Computed values

Task: estimate the rev-vdW-DF2 result for the H-elimination step cyclo[CH2CH2CH2CH2CH2CH]* → cyclo[CH2CH2CH2CH2CHCH]* + H* on an Mo(111) slab (remark: this method missed its lab check).
Answer: activation barrier from the adsorbed reactant 0.38 eV

Q: What does rev-vdW-DF2 give for the elementary step Al(C2H5)Cl2* + * → Al(C2H5)Cl* + Cl* on θ-CuAl2(001) with Al termination (remark: this method missed its lab check)?
A: The activation barrier from the adsorbed reactant is 0.28 eV and the energy of the transition state relative to the gas-phase reactant is -1.41 eV.

Q: What does r²SCAN+rVV10//rev-vdW-DF2 give for the bond-breaking step that turns adsorbed CH2CHCH into adsorbed CHCHCH plus hydrogen adatom on Al/Ni-terminated NiAl(110) (remark: the same calculation in rev-vdW-DF2 missed its lab check)?
A: The activation barrier from the adsorbed reactant is 0.66 eV.

Q: What does RPBE//rev-vdW-DF2 give for the elementary step CH2* → CH* + H* on the Si-terminated (011) surface of MnP-type RhSi (axes b < a < c)?
A: The activation barrier from the adsorbed reactant is 1.43 eV.

Task: estimate the rev-vdW-DF2 result for the reaction SiCl3OCH(CH2N(CH3)2)(CH3)* → dmap* + SiCl3* on Ni-terminated δ-Ni2Si(100) (axes b < a < c) (dmap: 1-dimethylamino-2-propoxide) (remark: this method missed its lab check; it probably has a faster way to split; DFT didn't follow the whole path).
Answer: activation barrier from the adsorbed reactant 0.82 eV and energy of the transition state relative to the gas-phase reactant -0.92 eV

Q: What does rev-vdW-DF2 give for the reaction CH3CH* → CH3* + CH* on Ni/Si-terminated NiSi(111) (remark: this method missed its lab check)?
A: The activation barrier from the adsorbed reactant is 1.95 eV.

Q: What does optB88-vdW//rev-vdW-DF2 give for the reaction CH2* → CH* + H* on Si-terminated CoSi2(111) (remark: the same calculation in rev-vdW-DF2 missed its lab check)?
A: The activation barrier from the adsorbed reactant is 1.67 eV.

Task: estimate the RPBE//rev-vdW-DF2 result for the surface reaction CCCC_ads → CCC_ads + C_ads over Ir(111).
Answer: activation barrier from the adsorbed reactant 1.10 eV

Q: What does optB88-vdW//rev-vdW-DF2 give for cyclo[CH2CH2CH2CHCHCH]* → chd* + H* on Ru(10-11) (chd: 1,3-cyclohexadiene) (remark: the same calculation in rev-vdW-DF2 missed its lab check)?
A: The activation barrier from the adsorbed reactant is 0.06 eV.

Q: What does RPBE//rev-vdW-DF2 give for the elementary step Si2* → 2 Si* on IrAl(110) with mixed Al/Ir termination (remark: the saddle is mainly another motion than the bond's breaking)?
A: The activation barrier from the adsorbed reactant is 0.09 eV.

Q: What does optB88-vdW//rev-vdW-DF2 give for the reaction W((CH3)3CN)(N(CH3)2)* → W((CH3)3CN)* + N(CH3)2* on W(110) (remark: the same calculation in rev-vdW-DF2 missed its lab check)?
A: The activation barrier from the adsorbed reactant is 1.26 eV.

Q: What does rev-vdW-DF2 give for cyclo[CH(O)CHCHCHCH]_ad → CHCHCHCHCHO_ad on the (111) surface of Ni (remark: this method missed its lab check)?
A: The activation barrier from the adsorbed reactant is 0.56 eV.

Q: What does RPBE//rev-vdW-DF2 give for dissociation of adsorbed cyclo[CH(SiH)CHCHCHCH] into adsorbed Cp and adsorbed SiH on Ru/Si-terminated CsCl-type RuSi(110) (remark: the saddle has no imaginary mode on a rigid slab)?
A: The activation barrier from the adsorbed reactant is 0.71 eV.

Task: estimate the optB88-vdW//rev-vdW-DF2 result for the reaction SiH2I* → SiHI* + H* on Si-terminated Mo3Si(110) (remark: the same calculation in rev-vdW-DF2 missed its lab check).
Answer: activation barrier from the adsorbed reactant 0.36 eV

Task: estimate the r²SCAN+rVV10//rev-vdW-DF2 result for NiF* → Ni* + F* on Si-terminated NiSi2(111) (remark: the same calculation in rev-vdW-DF2 missed its lab check; the saddle is mainly another motion than the bond's breaking).
Answer: activation barrier from the adsorbed reactant 0.01 eV

Task: estimate the RPBE//rev-vdW-DF2 result for dissociative splitting of H2(ads) to 2 H(ads) over Si-terminated TaSi2 (10-12) (remark: DFT didn't follow the whole path).
Answer: activation barrier from the adsorbed reactant 0.70 eV and energy of the transition state relative to the gas-phase reactant 0.71 eV

Task: estimate the rev-vdW-DF2 result for surface decomposition of CH3CH2CH2* to CH3CHCH2* + H* on the Si termination of TiSi2(111) in the C54 phase (remark: this method missed its lab check).
Answer: activation barrier from the adsorbed reactant 1.31 eV

Task: estimate the optB88-vdW//rev-vdW-DF2 result for Al(CH2CHCH2)(C2H5)* dissociation into Al(CH2CHCH2)* and C2H5* on the Al/Rh-terminated RhAl(110) surface (remark: the same calculation in rev-vdW-DF2 missed its lab check; a bond is so stretched that an adsorbate may be little more than its pieces; the path may not begin at the reactant's pose).
Answer: activation barrier from the adsorbed reactant 0.84 eV

Q: What does RPBE//rev-vdW-DF2 give for the surface reaction Al(Me-amd)I2(ads) → Al(Me-amd)I(ads) + I(ads) on CoAl(110) with Al/Co termination (Me-amd: N,N'-dimethylacetamidinate) (remark: an adsorbate has partly split)?
A: The activation barrier from the adsorbed reactant is 0.13 eV.

Q: What does r²SCAN+rVV10//rev-vdW-DF2 give for NH2NH(ads) → NHNH(ads) + H(ads) on the Rh(111) surface (remark: the same calculation in rev-vdW-DF2 missed its lab check; the slab's lower magnetic state isn't used)?
A: The activation barrier from the adsorbed reactant is 1.15 eV.

Task: estimate the r²SCAN+rVV10//rev-vdW-DF2 result for SiClCH3* → SiCH3* + Cl* on Si-terminated TiSi(210) (b < c < a) (remark: the same calculation in rev-vdW-DF2 missed its lab check).
Answer: activation barrier from the adsorbed reactant 0.27 eV

Q: What does rev-vdW-DF2 give for the reaction N2* → 2 N* on Si-terminated ZrSi2(021) (axes c < a < b) (remark: this method missed its lab check)?
A: The activation barrier from the adsorbed reactant is 0.97 eV and the energy of the transition state relative to the gas-phase reactant is 0.60 eV.

Task: estimate the rev-vdW-DF2 result for COH* → OH* + C* on Si-terminated Mo5Si3(110) (remark: this method missed its lab check).
Answer: activation barrier from the adsorbed reactant 1.20 eV

Q: What does optB88-vdW//rev-vdW-DF2 give for the bond-breaking step that turns adsorbed TiH(NH2)Cl into adsorbed Ti(NH2)Cl plus hydrogen adatom on N/Ti-terminated TiN(100) (remark: the same calculation in rev-vdW-DF2 missed its lab check)?
A: The activation barrier from the adsorbed reactant is 1.21 eV.